First-principles data

compound & case & method & remark & infrared intensity per cell for polarization perpendicular to the surface [km/mol] \\
\hline
α-cristobalite SiO2(101) slab bearing 4.9 single silanols (≡Si-OH) per square nanometer of surface & band of the Hf-O stretch of O bonded to Hf and Ti (mixed with the Hf-O stretch of OH bonded to Hf; one mode per cell) at the reacting site after the step Hf-O-H* + Ti(OMe)4 → Hf-O-Ti(OMe)3* + MeOH (earlier: HfCl4 binds at O-H and loses Cl as HCl, then H2O replaces the grafted group's Cl with OH, releasing HCl (three times)), slab model with a cell area of 1.6 nm² & r2SCAN+rVV10 & not checked against measurements; the product may have lower forms; less sure, as it couples to atoms that were held & 22 \\